When monoclinic YBiIrO5 (P21/c) is calculated with r2SCAN+rVV10 (remark: the magnetic order is undecided), the largest atomic magnetic moment is 0.23 Bohr magnetons, the μ_0M_s is 0.00 T, the spin polarization ratio at the Fermi energy (absolute value) is 0.00 % and the magnetic energy difference ΔE = E_other − EFM (lowest-energy other order) is -4 meV per magnetic atom.
When orthorhombic LaV3SiBi (Pmmn) is calculated with r2SCAN (remark: the magnetic order is undecided), the largest atomic magnetic moment is 1.68 Bohr magnetons, the μ_0M_s is 0.00 T, the spin polarization ratio at the Fermi energy (absolute value) is 0.00 % and the magnetic energy difference ΔE = E_other − EFM (lowest-energy other order) is -1 meV per magnetic atom.
We ran r2SCAN+U on Sr2MoO4 (Cmce) and found that its largest atomic magnetic moment is 1.01 Bohr magnetons, its μ_0M_s is 0.00 T and its magnetic energy difference ΔE = E_other − EFM (lowest-energy other order) is -84 meV per magnetic atom.
When Gd2Ru2O7 (Fd-3m) is calculated with r2SCAN (remark: the magnetic order is undecided), the largest atomic magnetic moment is 6.83 Bohr magnetons and the μ_0M_s is 0.00 T.
When triclinic YZrIrO6 (P-1) is calculated with r2SCAN (remark: the magnetic order is undecided), the largest atomic magnetic moment is 0.85 Bohr magnetons, the μ_0M_s is 0.01 T and the spin polarization ratio at the Fermi energy (absolute value) is 10 %.
When rhombohedral YTi15O24 (R-3) is calculated with r2SCAN+U, the largest atomic magnetic moment is 0.74 Bohr magnetons, the μ_0M_s is 0.39 T and the magnetic energy difference ΔE = E_other − EFM (lowest-energy other order) is 3 meV per magnetic atom.
When monoclinic CoInTeO5 (P21/c) is calculated with r2SCAN+U+rVV10, the largest atomic magnetic moment is 2.55 Bohr magnetons, the μ_0M_s is 0.00 T and the magnetic energy difference ΔE = E_other − EFM (lowest-energy other order) is -2 meV per magnetic atom.
We ran r2SCAN on monoclinic ordered MnSn0.5Ge0.5 (P21) and found that its largest atomic magnetic moment is 3.65 Bohr magnetons, its μ_0M_s is 0.00 T, its spin polarization ratio at the Fermi energy (absolute value) is 0.00 % and its magnetic energy difference ΔE = E_other − EFM (lowest-energy other order) is -67 meV per magnetic atom.
When Li4O3 (R3m) is calculated with r2SCAN (remark: the magnetic order is undecided), the largest atomic magnetic moment is 0.33 Bohr magnetons, the μ_0M_s is 0.04 T, the spin polarization ratio at the Fermi energy (absolute value) is 98 % and the magnetic energy difference ΔE = E_other − EFM (lowest-energy other order) is 0.0 meV per magnetic atom.
When LaFe2SbO6 (Cmc21) is calculated with r2SCAN, the largest atomic magnetic moment is 3.68 Bohr magnetons, the μ_0M_s is 0.00 T and the magnetic energy difference ΔE = E_other − EFM (lowest-energy other order) is -306 meV per magnetic atom.
We ran r2SCAN on triclinic VMoCoAgZnSi (P1) (remark: the magnetic order is undecided) and found that its largest atomic magnetic moment is 1.23 Bohr magnetons, its μ_0M_s is 0.00 T, its spin polarization ratio at the Fermi energy (absolute value) is 0.00 % and its magnetic energy difference ΔE = E_other − EFM (lowest-energy other order) is -2 meV per magnetic atom.
We ran r2SCAN on rhombohedral ordered InZr1.5Ti0.5S4 (R-3m) and found that its largest atomic magnetic moment is 0.72 Bohr magnetons, its μ_0M_s is 0.00 T, its spin polarization ratio at the Fermi energy (absolute value) is 0.00 % and its magnetic energy difference ΔE = E_other − EFM (lowest-energy other order) is -12 meV per magnetic atom.
We ran r2SCAN+rVV10 on orthorhombic FeNi2Bi (Pmna) and found that its largest atomic magnetic moment is 3.17 Bohr magnetons, its μ_0M_s is 0.71 T, its spin polarization ratio at the Fermi energy (absolute value) is 39 % and its magnetic energy difference ΔE = E_other − EFM (lowest-energy other order) is 16 meV per magnetic atom.
When tetragonal ScTa3 (P4/mmm) is calculated with r2SCAN (remark: the magnetic order is undecided), the largest atomic magnetic moment is 0.63 Bohr magnetons, the μ_0M_s is 0.02 T, the spin polarization ratio at the Fermi energy (absolute value) is 1 % and the magnetic energy difference ΔE = E_other − EFM (lowest-energy other order) is -4 meV per magnetic atom.
When rhombohedral Co2In2Si3 (R-3m) is calculated with r2SCAN (remark: the magnetic order is undecided), the largest atomic magnetic moment is 0.66 Bohr magnetons, the μ_0M_s is 0.03 T, the spin polarization ratio at the Fermi energy (absolute value) is 17 % and the magnetic energy difference ΔE = E_other − EFM (lowest-energy other order) is 0.0 meV per magnetic atom.
When tetragonal ordered Cs0.5Na0.5MnP (P4/nmm) is calculated with r2SCAN+rVV10, the largest atomic magnetic moment is 3.79 Bohr magnetons, the μ_0M_s is 0.00 T and the magnetic energy difference ΔE = E_other − EFM (lowest-energy other order) is -506 meV per magnetic atom.
When monoclinic CuMn2F6 (C2/m) is calculated with r2SCAN+U, the largest atomic magnetic moment is 4.18 Bohr magnetons, the μ_0M_s is 0.96 T and the magnetic energy difference ΔE = E_other − EFM (lowest-energy other order) is -64.7 meV per magnetic atom.
When monoclinic CoMnF6 (C2/c) is calculated with r2SCAN+U, the largest atomic magnetic moment is 3.31 Bohr magnetons, the μ_0M_s is 0.00 T and the magnetic energy difference ΔE = E_other − EFM (lowest-energy other order) is -69 meV per magnetic atom.
When rhombohedral FeCr3O6 (R3) is calculated with r2SCAN+U, the largest atomic magnetic moment is 3.89 Bohr magnetons, the μ_0M_s is 0.47 T and the magnetic energy difference ΔE = E_other − EFM (lowest-energy other order) is -88 meV per magnetic atom.
We ran r2SCAN+U on CrVWO6 (P-421m) and found that its largest atomic magnetic moment is 2.41 Bohr magnetons, its μ_0M_s is 0.12 T and its magnetic energy difference ΔE = E_other − EFM (lowest-energy other order) is -8 meV per magnetic atom.
When TiV2O6 (P21/m) is calculated with r2SCAN, the largest atomic magnetic moment is 0.73 Bohr magnetons, the μ_0M_s is 0.26 T and the magnetic energy difference ΔE = E_other − EFM (lowest-energy other order) is 5 meV per magnetic atom.
When monoclinic Zr3PtB3 (P2/m) is calculated with r2SCAN (remark: the magnetic order is undecided), the largest atomic magnetic moment is 0.03 Bohr magnetons, the μ_0M_s is 0.01 T, the spin polarization ratio at the Fermi energy (absolute value) is 6 % and the magnetic energy difference ΔE = E_other − EFM (lowest-energy other order) is 0.0 meV per magnetic atom.
We ran r2SCAN+U on Ni2Ga2O5 (P21/m) and found that its largest atomic magnetic moment is 1.66 Bohr magnetons, its μ_0M_s is 0.00 T and its magnetic energy difference ΔE = E_other − EFM (lowest-energy other order) is -100 meV per magnetic atom.
When orthorhombic NbFeNiAs (Pmm2) is calculated with r2SCAN+rVV10 (remark: the magnetic order is undecided), the largest atomic magnetic moment is 2.92 Bohr magnetons, the μ_0M_s is 0.64 T, the spin polarization ratio at the Fermi energy (absolute value) is 23 % and the magnetic energy difference ΔE = E_other − EFM (lowest-energy other order) is 0.0 meV per magnetic atom.
We ran r2SCAN on triclinic Cu15O12(AsO4)2 (P-1) and found that its largest atomic magnetic moment is 0.59 Bohr magnetons, its μ_0M_s is 0.00 T and its spin polarization ratio at the Fermi energy (absolute value) is 0.00 %.
When orthorhombic Mn5AgGe4 (Pmm2) is calculated with r2SCAN, the largest atomic magnetic moment is 3.73 Bohr magnetons, the μ_0M_s is 0.00 T, the spin polarization ratio at the Fermi energy (absolute value) is 0.00 % and the magnetic energy difference ΔE = E_other − EFM (lowest-energy other order) is -69 meV per magnetic atom.
When cubic CdNiO2 (Fd-3m) is calculated with r2SCAN+U, the largest atomic magnetic moment is 1.70 Bohr magnetons, the μ_0M_s is 0.00 T and the magnetic energy difference ΔE = E_other − EFM (lowest-energy other order) is -6 meV per magnetic atom.
When monoclinic Ti3Nb2Sb (C2/m) is calculated with r2SCAN, the largest atomic magnetic moment is 0.79 Bohr magnetons, the μ_0M_s is 0.00 T and the spin polarization ratio at the Fermi energy (absolute value) is 0.00 %.
When monoclinic Cu3RuO4 (P2/m) is calculated with r2SCAN, the largest atomic magnetic moment is 1.05 Bohr magnetons, the μ_0M_s is 0.13 T, the spin polarization ratio at the Fermi energy (absolute value) is 88 % and the magnetic energy difference ΔE = E_other − EFM (lowest-energy other order) is -31 meV per magnetic atom.
When monoclinic Sr4CoFeN4 (P21/m) is calculated with r2SCAN (remark: the magnetic order is undecided), the largest atomic magnetic moment is 2.29 Bohr magnetons and the μ_0M_s is 0.00 T.
We ran PBEsol on hexagonal MgVMo3N6 (P6322) and found that its largest atomic magnetic moment is 0.82 Bohr magnetons, its μ_0M_s is 0.11 T, its spin polarization ratio at the Fermi energy (absolute value) is 98 % and its magnetic energy difference ΔE = E_other − EFM (lowest-energy other order) is 16 meV per magnetic atom.
We ran r2SCAN on orthorhombic TcTe2O6 (Pmmn) and found that its largest atomic magnetic moment is 1.32 Bohr magnetons, its μ_0M_s is 0.00 T and its magnetic energy difference ΔE = E_other − EFM (lowest-energy other order) is -347 meV per magnetic atom.